HSE06+D3(BJ) predicts that a 2D slab of tetragonal YbOBr (ytterbium oxybromide) in P4/nmm, No. 129 (2 layers) (remark: 4f levels left out) has an IP of 8.04 eV.
HISS predicts that tetragonal ordered In$_{0.2}$Al$_{0.8}$P(100) in I$\bar{4}$, No. 82 (17.5 Å film) has an IP of 5.67 eV.
EV93 predicts that monoclinic Cd$_3$O$_2$Cl$_2$(001) in P2$_1$/c, No. 14 (8.9 Å film) has an IP of 5.93 eV.
r2SCAN gives monoclinic La$_2$ScTiO$_6$(010) in P2$_1$/c, No. 14 (5.7 Å film) an IP of 2.91 eV.
WC gives the (010) surface of Hg2ZnS3 in Cmc21 (10.5 Å film) an IP of 5.67 eV.
r²SCAN+rVV10 predicts that tetragonal KMoPO$_5$Cl(100) in P4/nmm, No. 129 (6.4 Å film) has an IP of 5.22 eV.
BLYP predicts that a (001)-oriented surface of orthorhombic Ca$_2$SiS$_4$ (calcium thiosilicate) in Fddd, No. 70 (11.2 Å film) has an IP of 5.64 eV.
PBEsol predicts that tetragonal Cs$_2$MoOBr$_5$(100) in I4mm, No. 107 (7.5 Å film) has an IP of 5.40 eV.
N12 predicts that F substituting for O (site 2 of 2) in a sheet of MoO2Cl2 (1 in 8) has an IP of 6.23 eV.
HSE06 gives a (110) film of SrCaMgP2 (about 8 Å thick (on the ordered crystal's own axes), with Hg for the outermost Ca) an IP of 4.20 eV.
r²SCAN+D3(BJ) predicts that the (100) surface of NaLiZnO2 in C2/m (15.8 Å film) has an IP of 4.13 eV.
r²SCAN+D3(BJ)-ATM predicts that trigonal Ga$_4$NP$_2$Sb(11$\bar{2}$0) in P3m1, No. 156 (5.7 Å film) has an IP of 5.22 eV.